Simulation summary

Task: estimate the PBE result for LiSr2Ca2GaAs4 in Cm.
Answer: energy relative to the composition-weighted average of LiCa4GaAs4 and LiSr4GaAs4 in their Cm forms 16.42 meV atom⁻¹